| compound | space group | theory | ΔHf [eV/atom] |
|---|---|---|---|
| Ga7P6As | Imm2 | MACE-MPA-0 (machine-learned potential) | -0.4 |
| NiCu2 | Immm | MACE-MPA-0 (machine-learned potential) | 0.0 |